First-principles data

Zn2ScNO2 (Cmc21) by MACE-MPA-0 (machine-learned potential) -> Hill-averaged shear modulus GH 31.65 GPa, polycrystalline Young's modulus (Hill) 86.73 GPa, Poisson's ratio (Hill) 0.370, speed of sound (longitudinal, polycrystalline) 5.652 km/s, polycrystalline transverse sound velocity 2.567 km/s, elastic Debye temperature θD 368.6 K
CaCu2Al3 (P6/mmm) by PET-OMAD-S (machine-learned potential) -> Hill-averaged shear modulus GH 54.26 GPa, polycrystalline Young's modulus (Hill) 132.9 GPa, single-crystal elastic constant C11 138.3 GPa, single-crystal elastic constant C12 37.79 GPa, single-crystal elastic constant C13 50.62 GPa, single-crystal elastic constant C33 176.5 GPa
HgZn4S4Te (R3m, rhombohedral) by Stillinger-Weber (force field) -> Hill-averaged shear modulus GH 33.40 GPa, polycrystalline Young's modulus (Hill) 90.06 GPa, single-crystal elastic constant C11 167.6 GPa, single-crystal elastic constant C12 86.24 GPa, single-crystal elastic constant C13 66.63 GPa, single-crystal elastic constant C33 129.1 GPa
Sc3InY2N6 (P3m1) by PET-OMAD-S (machine-learned potential) -> Hill-averaged shear modulus GH 120.7 GPa, polycrystalline Young's modulus (Hill) 296.9 GPa, single-crystal elastic constant C11 359.8 GPa, single-crystal elastic constant C12 103.9 GPa, single-crystal elastic constant C13 91.56 GPa, single-crystal elastic constant C33 357.4 GPa
Sr8IrRu3 (Pm-3m) by PET-OMat-S (machine-learned potential) -> Hill-averaged shear modulus GH 15.16 GPa, polycrystalline Young's modulus (Hill) 39.18 GPa, frequency of the highest optical mode at Γ in the computed cell 147.6 cm-1, Poisson's ratio (Hill) 0.292, speed of sound (longitudinal, polycrystalline) 3.169 km/s, polycrystalline transverse sound velocity 1.716 km/s
LiTlC (F-43m) by GGA-PBEsol -> Hill-averaged shear modulus GH 56.94 GPa, polycrystalline Young's modulus (Hill) 138.8 GPa, single-crystal elastic constant C11 187.5 GPa, single-crystal elastic constant C12 29.54 GPa, single-crystal elastic constant C44 45.63 GPa, Poisson's ratio (Hill) 0.219
MgLa2TiO6 (C2/m, monoclinic) by GGA-PBEsol -> Hill-averaged shear modulus GH 82.95 GPa, polycrystalline Young's modulus (Hill) 212.2 GPa, Poisson's ratio (Hill) 0.279, speed of sound (longitudinal, polycrystalline) 6.615 km/s, polycrystalline transverse sound velocity 3.662 km/s
BaMgAu2Si2 (P-3m1, trigonal) by MACE-MPA-0 (machine-learned potential) -> Hill-averaged shear modulus GH 32.54 GPa, polycrystalline Young's modulus (Hill) 84.02 GPa, single-crystal elastic constant C11 130.5 GPa, single-crystal elastic constant C12 51.11 GPa, single-crystal elastic constant C13 42.39 GPa, single-crystal elastic constant C33 85.87 GPa
BaTiNb2O8 (P-3m1) by GGA-PBEsol -> Hill-averaged shear modulus GH 26.87 GPa, polycrystalline Young's modulus (Hill) 71.53 GPa, single-crystal elastic constant C11 131.4 GPa, single-crystal elastic constant C12 77.44 GPa, single-crystal elastic constant C13 35.41 GPa
KHI2 (R-3m, rhombohedral) by SevenNet-0 (machine-learned potential) (remark: doubtful: it relaxed to a cell whose proportions differ from the given one's by over 8%) -> Hill-averaged shear modulus GH 1.94 GPa, polycrystalline Young's modulus (Hill) 5.29 GPa, single-crystal elastic constant C11 7.69 GPa, single-crystal elastic constant C12 3.43 GPa, single-crystal elastic constant C13 7.19 GPa, single-crystal elastic constant C33 17.84 GPa
ordered SnS0.2Te0.8 (C2/m, monoclinic) by SevenNet-l3i5 (machine-learned potential) -> Hill-averaged shear modulus GH 21.52 GPa, polycrystalline Young's modulus (Hill) 54.88 GPa, Poisson's ratio (Hill) 0.275, speed of sound (longitudinal, polycrystalline) 3.375 km/s, polycrystalline transverse sound velocity 1.879 km/s, elastic Debye temperature θD 198.4 K
CdMgZnSSe2 (Cc, monoclinic) by PET-MAD-S 1.6+D3(BJ) (machine-learned potential) -> Hill-averaged shear modulus GH 20.82 GPa, polycrystalline Young's modulus (Hill) 55.81 GPa, frequency of the highest optical mode at Γ in the computed cell 349.8 cm-1, enthalpy of mixing ΔH_mix from the Imm2 end members CdZn2SSe2 and CdMg2SSe2 5.084 meV/atom, Poisson's ratio (Hill) 0.340, speed of sound (longitudinal, polycrystalline) 4.381 km/s
Li2SnO3 (Cmc2_1, orthorhombic) by PET-MAD-S 1.6 (machine-learned potential) -> Hill-averaged shear modulus GH 32.45 GPa, polycrystalline Young's modulus (Hill) 83.17 GPa, Poisson's ratio (Hill) 0.282, speed of sound (longitudinal, polycrystalline) 5.050 km/s, polycrystalline transverse sound velocity 2.784 km/s, elastic Debye temperature θD 404.2 K
YScO3 (R3c, rhombohedral) by PET-OMAD-S (machine-learned potential) -> Hill-averaged shear modulus GH 72.94 GPa, polycrystalline Young's modulus (Hill) 188.4 GPa, single-crystal elastic constant C11 292.0 GPa, single-crystal elastic constant C12 141.3 GPa, single-crystal elastic constant C13 92.98 GPa, single-crystal elastic constant C33 178.1 GPa
InAl2AsSb2 (P3m1, trigonal) by BEEF-vdW -> Hill-averaged shear modulus GH 25.52 GPa, polycrystalline Young's modulus (Hill) 64.69 GPa, single-crystal elastic constant C11 82.77 GPa, single-crystal elastic constant C12 29.86 GPa, single-crystal elastic constant C13 24.52 GPa, single-crystal elastic constant C33 94.25 GPa
MgMoN2 (P6_3/mmc, hexagonal), at 6 GPa by PET-OMAD-S (machine-learned potential) -> Hill-averaged shear modulus GH 213.3 GPa, polycrystalline Young's modulus (Hill) 510.9 GPa, single-crystal elastic constant C11 592.6 GPa, single-crystal elastic constant C12 168.4 GPa, single-crystal elastic constant C13 107.9 GPa, single-crystal elastic constant C33 582.3 GPa
BaNiSO (Cmcm, orthorhombic) by CHGNet 0.3.0 (machine-learned potential) -> Hill-averaged shear modulus GH 13.36 GPa, polycrystalline Young's modulus (Hill) 36.14 GPa, frequency of the highest optical mode at Γ in the computed cell 438.8 cm-1, Poisson's ratio (Hill) 0.353, speed of sound (longitudinal, polycrystalline) 3.351 km/s, polycrystalline transverse sound velocity 1.598 km/s
AuAgSe4 (P2/c, monoclinic) by r²SCAN -> Hill-averaged shear modulus GH 18.08 GPa, polycrystalline Young's modulus (Hill) 46.77 GPa, Poisson's ratio (Hill) 0.293, speed of sound (longitudinal, polycrystalline) 2.933 km/s, polycrystalline transverse sound velocity 1.586 km/s
Hf2NbInC (P4/mmm) by GGA-PBEsol -> Hill-averaged shear modulus GH 68.45 GPa, polycrystalline Young's modulus (Hill) 180.5 GPa, single-crystal elastic constant C11 272.0 GPa, single-crystal elastic constant C12 100.3 GPa, single-crystal elastic constant C13 102.4 GPa, single-crystal elastic constant C33 344.9 GPa
ordered PbGe3.5Si0.5 (Cm, monoclinic) by MACE-MPA-0 (machine-learned potential) -> Hill-averaged shear modulus GH 23.01 GPa, polycrystalline Young's modulus (Hill) 60.04 GPa, frequency of the highest optical mode at Γ in the computed cell 310.4 cm-1, Poisson's ratio (Hill) 0.305, speed of sound (longitudinal, polycrystalline) 3.681 km/s, polycrystalline transverse sound velocity 1.951 km/s
Sr3Ag2Mg2P4 (P-3m1, trigonal) by GGA-PBEsol -> Hill-averaged shear modulus GH 41.16 GPa, polycrystalline Young's modulus (Hill) 100.9 GPa, single-crystal elastic constant C11 132.7 GPa, single-crystal elastic constant C12 44.94 GPa, single-crystal elastic constant C13 30.42 GPa
Co2MnAl (P4/mmm, tetragonal) by SevenNet-0 (machine-learned potential) -> Hill-averaged shear modulus GH 64.99 GPa, polycrystalline Young's modulus (Hill) 175.0 GPa, single-crystal elastic constant C11 282.8 GPa, single-crystal elastic constant C12 105.2 GPa, single-crystal elastic constant C13 176.4 GPa, single-crystal elastic constant C33 231.6 GPa
Cs2Pb2STe2 (C2/m, monoclinic) by MACE-MPA-0 (machine-learned potential) (remark: doubtful: it relaxed to a cell whose proportions differ from the given one's by over 8%) -> Hill-averaged shear modulus GH 4.05 GPa, polycrystalline Young's modulus (Hill) 11.01 GPa, Poisson's ratio (Hill) 0.359, speed of sound (longitudinal, polycrystalline) 1.935 km/s, polycrystalline transverse sound velocity 0.906 km/s, elastic Debye temperature θD 84.42 K
CsRbK2Cd4As4 (C2/m) by r²SCAN -> Hill-averaged shear modulus GH 18.84 GPa, polycrystalline Young's modulus (Hill) 46.48 GPa, frequency of the highest optical mode at Γ in the computed cell 202.4 cm-1, enthalpy of mixing ΔH_mix from the P-3m1 end members RbKCd2As2 and CsKCd2As2 2.979 meV/atom, Poisson's ratio (Hill) 0.233, speed of sound (longitudinal, polycrystalline) 3.450 km/s